Simulation summary

Within PW91, hexagonal Pt2Au2CdGe in P-6m2 is found to have a DOS near E_F (about ±0.2 eV) of 0.395 states/eV per atom.
orthorhombic Cu3AsSe2S2 in Cmm2 (on the lattice of Cu3TaSe2S2) was studied in GGA-PBE (remark: doubtful), where its DOS near E_F (about ±0.2 eV) equals 0.351 states/eV per atom.
monoclinic NbW2GeSi5 in Cm was studied in SCAN, where its DOS near E_F (about ±0.2 eV) equals 0.252 states/eV per atom.
Within GGA-PBE, monoclinic Mo3Ag in P2/m is found to have a DOS near E_F (about ±0.2 eV) of 0.720 states/eV per atom.